Computed values

| Compound | Space group | Theory | Result |
|---|---|---|---|
| Y₆GeC₂Se₃ | C2/m | r²SCAN | electron occupation of the 4d subshell per yttrium atom 1.9; electron occupation of the 4s subshell per germanium atom 1.3; band center ε_4s − EF of occupied Ge states -7.92 eV; electron occupation of the 4p subshell per germanium atom 3.2; band center ε_4p − EF of occupied Ge states -1.33 eV; electron occupation of the 2p subshell per carbon atom 3.4 |
| CeCrOS₂ | C2/m | r²SCAN | electron occupation of the 2p subshell per oxygen atom 4.7; band center ε_2p − EF of occupied O states -4.88 eV; electron occupation of the 3p subshell per sulfur atom 4.7; band center ε_3p − EF of occupied S states -3.78 eV |
| PtBr₂ | P2₁/c | r2SCAN+rVV10 | electron occupation of the 5d subshell per platinum atom 8.8; occupied Pt 5d band centre relative to the VBM -1.98 eV; electron occupation of the 4p subshell per bromine atom 5.2; occupied Br 4p band centre relative to the VBM -3.38 eV |
| Na₃LaAc₂Te₆ | C2/m | r2SCAN+rVV10 | electron occupation of the 5s subshell per tellurium atom 1.7; occupied Te 5s band centre relative to the VBM -9.68 eV; electron occupation of the 5p subshell per tellurium atom 4.7; occupied Te 5p band centre relative to the VBM -1.29 eV |
| K₃Gd(C₂O₄)₃·3H₂O | P-1 | r2SCAN+rVV10 | electron occupation of the 1s subshell per hydrogen atom 0.4; occupied H 1s band centre relative to the VBM -6.66 eV; electron occupation of the 2p subshell per carbon atom 1.9; occupied C 2p band centre relative to the VBM -6.23 eV; electron occupation of the 2p subshell per oxygen atom 4.8; occupied O 2p band centre relative to the VBM -3.17 eV |
| ordered K₂Sn₀.₅Si₀.₅Se₃ | P1 | r2SCAN+rVV10 | electron occupation of the 4p subshell per selenium atom 4.8; occupied Se 4p band centre relative to the VBM -1.40 eV |
| La₅Ge₃S | P6₃/mcm | r²SCAN | electron occupation of the 4p subshell per germanium atom 3.0; band center ε_4p − EF of occupied Ge states -1.53 eV; electron occupation of the 3p subshell per sulfur atom 4.4; band center ε_3p − EF of occupied S states -4.36 eV |
| Ho2Te5O13 | P-1 | r2SCAN+rVV10 | electron occupation of the 5d subshell per holmium atom 1.2; occupied Ho 5d band centre relative to the VBM -3.37 eV; electron occupation of the 5s subshell per tellurium atom 1.4; occupied Te 5s band centre relative to the VBM -8.05 eV; electron occupation of the 5p subshell per tellurium atom 1.9; occupied Te 5p band centre relative to the VBM -4.27 eV |
| Y₃MgCo | P-1 | r²SCAN | electron occupation of the 4d subshell per yttrium atom 2.2; band center ε_4d − EF of occupied Y states -1.32 eV; electron occupation of the 3d subshell per cobalt atom 7.9; band center ε_3d − EF of occupied Co states -2.08 eV |
| Ba₅In₂Sn₅ | C2/m | r²SCAN | electron occupation of the 5s subshell per tin atom 1.6; band center ε_5s − EF of occupied Sn states -6.75 eV; electron occupation of the 5p subshell per tin atom 3.4; band center ε_5p − EF of occupied Sn states -1.50 eV |
| CaBi₂FeO₆ | R3 | r2SCAN+U | electron occupation of the 2p subshell per oxygen atom 5.1; occupied O 2p band centre relative to the VBM -2.91 eV |
| Na₄PbGe₂Se₆ | C2 | r2SCAN+rVV10 | electron occupation of the 6s subshell per lead atom 2.0; occupied Pb 6s band centre relative to the VBM -6.98 eV; electron occupation of the 6p subshell per lead atom 1.6; electron occupation of the 4s subshell per germanium atom 1.3; occupied Ge 4s band centre relative to the VBM -9.34 eV; electron occupation of the 4p subshell per germanium atom 2.4 |
| Sr₃Zn₂Sb₄ | C2/m | r2SCAN+rVV10 | electron occupation of the 3d subshell per zinc atom 10; band center ε_3d − EF of occupied Zn states -7.44 eV; electron occupation of the 5s subshell per antimony atom 1.8; band center ε_5s − EF of occupied Sb states -9.25 eV; electron occupation of the 5p subshell per antimony atom 4.5; band center ε_5p − EF of occupied Sb states -2.29 eV |
| C24H26N4S2 | P-1 | r2SCAN+rVV10 | electron occupation of the 3p subshell per sulfur atom 3.8; occupied S 3p band centre relative to the VBM -3.77 eV |
| P2-NaCoO2 | P63/mmc | r2SCAN+U | electron occupation of the 3d subshell per cobalt atom 7.2; occupied Co 3d band centre relative to the VBM -1.94 eV; electron occupation of the 2p subshell per oxygen atom 5.1; occupied O 2p band centre relative to the VBM -3.14 eV |
| Hg2SeAt | C2 | r2SCAN+rVV10 | electron occupation of the 5d subshell per mercury atom 9.9; occupied Hg 5d band centre relative to the VBM -6.53 eV; electron occupation of the 4p subshell per selenium atom 4.8; occupied Se 4p band centre relative to the VBM -2.68 eV; electron occupation of the 6p subshell per astatine atom 5.5; occupied At 6p band centre relative to the VBM -1.58 eV |
| Ba2Pt4ZnSb3 | P-4m2 | r²SCAN | electron occupation of the 5s subshell per antimony atom 1.7; band center ε_5s − EF of occupied Sb states -9.97 eV; electron occupation of the 5p subshell per antimony atom 3.7; band center ε_5p − EF of occupied Sb states -3.73 eV |
| RbTl₂SbO₄ | Cm | r²SCAN | electron occupation of the 5s subshell per antimony atom 0.7; occupied Sb 5s band centre relative to the VBM -7.21 eV; electron occupation of the 5p subshell per antimony atom 1.2; occupied Sb 5p band centre relative to the VBM -3.70 eV; electron occupation of the 2p subshell per oxygen atom 5.0; occupied O 2p band centre relative to the VBM -2.12 eV |
| YPt5Sb | P4/mmm | r²SCAN | electron occupation of the 5p subshell per antimony atom 3.3; band center ε_5p − EF of occupied Sb states -5.20 eV |
| V2O(PO4) | I41/amd | r2SCAN+U | electron occupation of the 3d subshell per vanadium atom 3.3; band center ε_3d − EF of occupied V states -2.20 eV; electron occupation of the 3p subshell per phosphorus atom 1.0; band center ε_3p − EF of occupied P states -8.52 eV; electron occupation of the 2p subshell per oxygen atom 5.1; band center ε_2p − EF of occupied O states -5.88 eV |
| ZrH₂I₂Br₂ | C2/m | r2SCAN+rVV10 | electron occupation of the 4d subshell per zirconium atom 2.6; electron occupation of the 1s subshell per hydrogen atom 1.0; occupied H 1s band centre relative to the VBM -4.29 eV; electron occupation of the 5p subshell per iodine atom 5.2; occupied I 5p band centre relative to the VBM -1.75 eV; electron occupation of the 4p subshell per bromine atom 5.3 |
| Mg2IrGa3 | P63/mmc | r²SCAN | electron occupation of the 5d subshell per iridium atom 8.3; band center ε_5d − EF of occupied Ir states -2.86 eV; electron occupation of the 4s subshell per gallium atom 1.1; band center ε_4s − EF of occupied Ga states -7.08 eV; electron occupation of the 4p subshell per gallium atom 2.7; band center ε_4p − EF of occupied Ga states -4.00 eV |
| Ba₄CaB₃N₆ | Im-3m | r²SCAN | electron occupation of the 5p subshell per barium atom 5.7; band center ε_5p − EF of occupied Ba states -14.70 eV; electron occupation of the 2p subshell per boron atom 1.5; band center ε_2p − EF of occupied B states -5.91 eV; electron occupation of the 2p subshell per nitrogen atom 4.4; band center ε_2p − EF of occupied N states -5.30 eV |
| C₁₇H₁₃BF₄N₂O₃ | P-1 | r2SCAN+rVV10 | electron occupation of the 2p subshell per carbon atom 2.6; occupied C 2p band centre relative to the VBM -5.13 eV; electron occupation of the 1s subshell per hydrogen atom 0.7; occupied H 1s band centre relative to the VBM -5.28 eV; electron occupation of the 2p subshell per boron atom 0.8; occupied B 2p band centre relative to the VBM -6.12 eV |
| RbNaTaCl₆ | P-31c | r2SCAN+rVV10 | electron occupation of the 4p subshell per rubidium atom 6.0; occupied Rb 4p band centre relative to the VBM -11.47 eV; electron occupation of the 5d subshell per tantalum atom 3.3; electron occupation of the 3p subshell per chlorine atom 5.5; occupied Cl 3p band centre relative to the VBM -4.48 eV |
| PdIrTe₆ | R-3 | r2SCAN+rVV10 | electron occupation of the 5p subshell per tellurium atom 4.0; band center ε_5p − EF of occupied Te states -3.52 eV |
| Sc₃SiC | Cmcm | r²SCAN | electron occupation of the 3d subshell per scandium atom 1.8; band center ε_3d − EF of occupied Sc states -2.08 eV; electron occupation of the 3p subshell per silicon atom 3.4; band center ε_3p − EF of occupied Si states -2.39 eV; electron occupation of the 2p subshell per carbon atom 3.5; band center ε_2p − EF of occupied C states -2.41 eV |
| PbFeP₂O₇ | P2₁/c | r2SCAN+U | electron occupation of the 3p subshell per phosphorus atom 1.1; occupied P 3p band centre relative to the VBM -6.88 eV; electron occupation of the 2p subshell per oxygen atom 5.0; occupied O 2p band centre relative to the VBM -4.53 eV |
| RhBi₄Te | C2/c | r2SCAN+rVV10 | electron occupation of the 5s subshell per tellurium atom 1.9; band center ε_5s − EF of occupied Te states -11.11 eV; electron occupation of the 5p subshell per tellurium atom 4.3; band center ε_5p − EF of occupied Te states -2.70 eV |
| CsRb₂CdBr₅ | I4/mcm | r2SCAN+rVV10 | electron occupation of the 4p subshell per bromine atom 5.7; occupied Br 4p band centre relative to the VBM -1.40 eV |
| Al₂SeSBr₂ | Cm | r2SCAN+rVV10 | electron occupation of the 3p subshell per aluminum atom 1.6; electron occupation of the 4p subshell per selenium atom 4.5; occupied Se 4p band centre relative to the VBM -1.92 eV; electron occupation of the 3p subshell per sulfur atom 4.7; occupied S 3p band centre relative to the VBM -2.46 eV; electron occupation of the 4p subshell per bromine atom 5.4 |
| YMgGaSn | Pmmm | r²SCAN | electron occupation of the 5s subshell per tin atom 1.4; band center ε_5s − EF of occupied Sn states -7.66 eV; electron occupation of the 5p subshell per tin atom 3.0; band center ε_5p − EF of occupied Sn states -2.80 eV |